Simulation summary

Formula & Space group & System & Method & Remark & Result \\
\hline
half-Heusler PdMgSb & F-43m & - & vdW-DF2 & - & electronic DOS in a window of about ±0.2 eV centered on the Fermi energy 0.417 states/eV per atom; mean carrier speed at the Fermi energy 7.982 10⁵ m/s \\
Sn$_{2}$InSe$_{4}$(110) slab & I-42d & thickness t = 10.4 Å & DFT-r2SCAN & - & electronic DOS in a window of about ±0.2 eV centered on the Fermi energy 0.398 states/eV per atom \\
In$_{2}$AuNiPd(11-20) slab & P3m1 & thickness t = 8.7 Å & BLYP & doubtful & electronic DOS in a window of about ±0.2 eV centered on the Fermi energy 0.531 states/eV per atom \\
Al$_{4}$NiPtRu$_{2}$(110) slab & P4/mmm & thickness t = 6.4 Å & HSE12 & - & electronic DOS in a window of about ±0.2 eV centered on the Fermi energy 0.288 states/eV per atom \\
GaCuNiRh & - & (110) film, ca. 8 Å thick, outermost copper exchanged for silver & DFT-r2SCAN & doubtful & electronic DOS in a window of about ±0.2 eV centered on the Fermi energy 0.634 states/eV per atom \\
La5CS4 & I4/m & (110) surface, 12.9 Å film & optB88-vdW & - & electronic DOS in a window of about ±0.2 eV centered on the Fermi energy 0.431 states/eV per atom \\
MoTa$_{3}$ & - & (001) film, thickness ≈ 11 Å, indexed as {332} in the underlying cubic cell, Nb substituted for the outermost Ta & DFT (LDA) & - & electronic DOS in a window of about ±0.2 eV centered on the Fermi energy 0.895 states/eV per atom \\
Cu$_{2}$Ag$_{7}$(100) slab & C2/m & thickness t = 17.3 Å & DFT-PBEsol & - & electronic DOS in a window of about ±0.2 eV centered on the Fermi energy 0.292 states/eV per atom \\
InCuAu(100) slab & I4mm & thickness t = 8.5 Å & DFT-PBEsol & doubtful & electronic DOS in a window of about ±0.2 eV centered on the Fermi energy 0.368 states/eV per atom \\
TiNb4Mo5 & P4/mmm & - & DFT-PBEsol & - & electronic DOS in a window of about ±0.2 eV centered on the Fermi energy 0.818 states/eV per atom \\
Al$_{2}$HfSc$_{4}$(0001) slab & R-3m & thickness t = 14.5 Å & LDA (VWN) & - & electronic DOS in a window of about ±0.2 eV centered on the Fermi energy 1.353 states/eV per atom \\
MoW$_{5}$(110) slab & P4/mmm & thickness t = 8.9 Å & DFT-PBEsol & doubtful & electronic DOS in a window of about ±0.2 eV centered on the Fermi energy 0.816 states/eV per atom \\
PtSc$_{6}$Te$_{2}$(10-10) slab & P-62m & thickness t = 13.4 Å & DFT-r2SCAN & - & electronic DOS in a window of about ±0.2 eV centered on the Fermi energy 1.040 states/eV per atom \\
YGe3 & Cmcm & (100) surface, 4.0 Å film & DFT-HSE06 & doubtful & electronic DOS in a window of about ±0.2 eV centered on the Fermi energy 0.374 states/eV per atom \\
Ga$_{3}$MgCa & I-4m2 & - & AM05 & - & electronic DOS in a window of about ±0.2 eV centered on the Fermi energy 0.241 states/eV per atom \\
Al$_{3}$Au$_{2}$NiZrSc$_{2}$ & Amm2 & - & MS1 & - & electronic DOS in a window of about ±0.2 eV centered on the Fermi energy 0.417 states/eV per atom \\
Zr$_{4}$AsN$_{2}$S(11-20) slab & P-6m2 & thickness t = 6.8 Å & DFT (LDA) & - & electronic DOS in a window of about ±0.2 eV centered on the Fermi energy 0.558 states/eV per atom \\
InMg$_{2}$N & - & (11-20) film, ca. 8 Å thick, in the ordered crystal's own setting, outermost In sites occupied by Tl & DFT-HSE06 & doubtful & electronic DOS in a window of about ±0.2 eV centered on the Fermi energy 0.192 states/eV per atom \\
Ti$_{3}$GeC(110) slab & Cmcm & thickness t = 9.1 Å & DFT (LDA) & - & electronic DOS in a window of about ±0.2 eV centered on the Fermi energy 0.855 states/eV per atom \\
Pd$_{3}$Pt$_{2}$Y(0001) slab & R-3m & thickness t = 21.1 Å & r²SCAN+SOC & - & electronic DOS in a window of about ±0.2 eV centered on the Fermi energy 0.675 states/eV per atom \\
Al$_{5}$GaNi$_{6}$(010) slab & Cmmm & thickness t = 12.2 Å & DFT (LDA) & - & electronic DOS in a window of about ±0.2 eV centered on the Fermi energy 0.456 states/eV per atom \\
Ti$_{5}$O$_{2}$ & - & (001) film, ~8 Å thick & DFT-PBEsol & - & electronic DOS in a window of about ±0.2 eV centered on the Fermi energy 0.887 states/eV per atom \\
Sc6NiGa5 & Cmmm & (010) surface, 20.8 Å film & r²SCAN+rVV10 & - & electronic DOS in a window of about ±0.2 eV centered on the Fermi energy 0.623 states/eV per atom \\
InAg$_{2}$Mg(110) slab & Fm-3m & thickness t = 9.4 Å & DFT-PBEsol & - & electronic DOS in a window of about ±0.2 eV centered on the Fermi energy 0.289 states/eV per atom \\